## Si3Te5Se2 glass
r2SCAN+rVV10 results
remark: a learned potential made the glass
clamped-ion relative permittivity: 7.89
ε_s: 11.1

## SiC2.571 glass (2.006 g/cc)
r2SCAN+rVV10 results
remark: a learned potential made the glass
E: 141.041 GPa
bond length averaged over all bonds: 1.739 angstrom
per-atom formation energy: 0.569 eV/atom
hydrostatic pressure P: -4.101 GPa

## Sn24.9Al10.2O65 glass
r2SCAN+rVV10 results
remark: a learned potential made the glass; this method failed its lab check; its conductivities tend to be low
Allen–Feldman thermal conductivity κ_AF at T = 600 K: 0.973 W/m·K

## Zr20.3Pb19.5O60.2 glass
r2SCAN+rVV10 results
remark: a learned potential made the glass; this method failed its lab check; its conductivities tend to be low
Allen–Feldman thermal conductivity κ_AF at T = 600 K: 0.600 W/m·K